According to rVV10+SOC, 1T-chromium ditelluride has a density of electronic states g(E) within roughly 0.2 eV on either side of the Fermi level of 0.544 states/eV per atom, a largest local magnetic moment (spin contribution) of 2.745 μ_B and a largest absolute orbital contribution to an atom's magnetic moment of 0.008 μ_B.
At the rev-vdW-DF2 level, Mg5Y3 (space group I4/mmm) (same cell size and shape as Mg5Sc3) shows a density of electronic states g(E) within roughly 0.2 eV on either side of the Fermi level of 0.766 states/eV per atom.
According to r2SCAN+rVV10, NiAs-type titanium monoarsenide (under an applied pressure of 8 GPa) has a density of electronic states g(E) within roughly 0.2 eV on either side of the Fermi level of 0.710 states/eV per atom and a mean carrier speed at the Fermi energy of 3.372 10⁵ m/s.
According to DFT (LDA), SSc2 (space group P6_3/mmc) has a density of electronic states g(E) within roughly 0.2 eV on either side of the Fermi level of 1.670 states/eV per atom.
According to hybrid DFT (HSE06), NZn2 (space group Pnnm) has a density of electronic states g(E) within roughly 0.2 eV on either side of the Fermi level of 0.328 states/eV per atom.
According to r2SCAN+SOC, Ge3Te4 (space group R-3m) (same cell size and shape as Sn3Te4) has a density of electronic states g(E) within roughly 0.2 eV on either side of the Fermi level of 0.548 states/eV per atom.
According to DFT (LDA), Ga2La3Zn (space group P4/mmm) has a density of electronic states g(E) within roughly 0.2 eV on either side of the Fermi level of 0.855 states/eV per atom.
At the DFT (PBEsol) level, As2LaNiPd (space group I-4m2) (biaxial ε_∥ = +0.5%, (110) plane) shows a density of electronic states g(E) within roughly 0.2 eV on either side of the Fermi level of 0.389 states/eV per atom, a ΔE vs. the undeformed cell of 0.431 meV atom⁻¹ and a direction-averaged in-plane stress σ_ip (positive for tension) of 0.769 GPa.
According to DFT (r2SCAN), AsBi3Ga4 (space group P-43m) has a density of electronic states g(E) within roughly 0.2 eV on either side of the Fermi level of 0.048 states/eV per atom.
At the hybrid DFT (HSE06) level, Ag5CaSi (space group P4/mmm) shows a density of electronic states g(E) within roughly 0.2 eV on either side of the Fermi level of 0.232 states/eV per atom.
At the DFT (PBEsol) level, TaGe2 (space group P6222) (+1.5% shear strain between [0001] and [1-100]) shows a density of electronic states g(E) within roughly 0.2 eV on either side of the Fermi level of 0.371 states/eV per atom, a ΔE vs. the undeformed cell of 1.190 meV atom⁻¹ and a tangential stress of 1.606 GPa.
According to BEEF-vdW, Ge2Mg2Si (space group Cm) has a density of electronic states g(E) within roughly 0.2 eV on either side of the Fermi level of 0.290 states/eV per atom.
According to LDA+SOC, GaPtTi6 (space group Pm-3) has a density of electronic states g(E) within roughly 0.2 eV on either side of the Fermi level of 1.347 states/eV per atom.
According to hybrid DFT (HSE06), HfSn2 (space group I4/mmm) has a density of electronic states g(E) within roughly 0.2 eV on either side of the Fermi level of 0.745 states/eV per atom and a mean carrier speed at the Fermi energy of 6.055 10⁵ m/s.
At the WC level, Al2As2N3P (space group Pmm2) shows a density of electronic states g(E) within roughly 0.2 eV on either side of the Fermi level of 0.046 states/eV per atom.
At the DFT (PBEsol) level, BCLa4Pd2Zn2 (space group I4/mmm) shows a density of electronic states g(E) within roughly 0.2 eV on either side of the Fermi level of 0.667 states/eV per atom.